crystal & symmetry & system & functional & DOS within ~0.4 eV of EF [states/eV per atom] \\
\hline
AlGa2N2As & Pm, monoclinic & neutral N vacancy defect (VN) (site 2 of 4), supercell of 24 atoms & mTASK & 0.085 \\
BaCo2Ga9 & P6/mmm & neutral H interstitial, 24-atom cell & r2SCAN+SOC & 0.179 \\
Nb2Mo2WAl & Cm & - & rev-vdW-DF2 & 0.837 \\
Nb2C & P-3m1, trigonal & - & SCAN+rVV10 & 0.445 \\